We ran r2SCAN on HSE06 geometries on Sc on Al's site next to interstitial N in wurtzite AlN in P63mc (charge 0, spin 1/2, about Cs symmetry, nucleus: N with 1 N at 1.34 Å, 2 Al at 1.81 to 2.03 Å and 1 Sc at 2.08 Å, part of the defect and with the most spin, mean of 2 alike) (remark: in a test radical the isotropic part was over 25% off the all-electron value) and found that its isotropic ¹⁴N hfcc is 27.3 MHz and its axial part b of the ¹⁴N hyperfine interaction (A∥ = a_iso + 2b) is 21.9 MHz. When S incorporated on the N sublattice paired with Fe incorporated on the Ga sublattice in GaN (gallium(III) nitride) (charge +1, spin 5/2, about C3v symmetry, nucleus: N with 4 Ga at 1.96 to 1.98 Å, 2.79 Å from the atom with the most spin) is calculated with HSE06, the isotropic ¹⁴N hfcc is 1.38 MHz, the axial part b of the ¹⁴N hyperfine interaction (A∥ = a_iso + 2b) is 0.42 MHz, the ¹⁴N quadrupole coupling constant e²qQ/h is 0.18 MHz, the quadrupole asymmetry parameter is 0.00, the spin density integrated over the atom's Voronoi cell is 0.026 electrons and the PAW-sphere s spin population of the atom is 0.003 electrons. When Co incorporated on the B sublattice in zinc blende boron nitride (charge 0, spin 1, about Cs symmetry, nucleus: N with 3 B at 1.51 to 1.55 Å and 1 Co at 1.77 Å, 1.77 Å from the atom with the most spin) is calculated with DD-PBE0 on HSE06 geometries, the isotropic ¹⁴N hfcc is 0.93 MHz, the axial part b of the ¹⁴N hyperfine interaction (A∥ = a_iso + 2b) is -1.40 MHz and the spin density integrated over the atom's Voronoi cell is 0.018 electrons. When Y incorporated on the Hf sublattice paired with N incorporated on the O sublattice in monoclinic hafnium dioxide in P21/c, no. 14 (charge +3, spin 1/2, on the O site with 3 Hf at a mean 2.08 Å, about C1 symmetry, nucleus: N with 2 O at 1.34 to 1.36 Å, 2 Hf at 2.47 to 2.58 Å and 1 Y at 2.95 Å, part of the defect and with the most spin) is calculated with PBEsol on HSE06 geometries, the isotropic ¹⁴N hfcc is 24.6 MHz, the axial part b of the ¹⁴N hyperfine interaction (A∥ = a_iso + 2b) is 36.1 MHz, the ¹⁴N quadrupole coupling constant e²qQ/h is 4.84 MHz and the spin density integrated over the atom's Voronoi cell is 0.594 electrons. We ran r2SCAN on HSE06 geometries on Mg incorporated on the Si sublattice paired with Al incorporated on the Si sublattice in beta-trisilicon tetranitride (charge 0, spin 1/2, about C1 symmetry, nucleus: N with 3 Si at 1.72 to 1.73 Å, 2.74 Å from the atom with the most spin) (remark: in a test radical the isotropic part was over 25% off the all-electron value) and found that its isotropic ¹⁴N hfcc is 1.74 MHz and its axial part b of the ¹⁴N hyperfine interaction (A∥ = a_iso + 2b) is 2.14 MHz.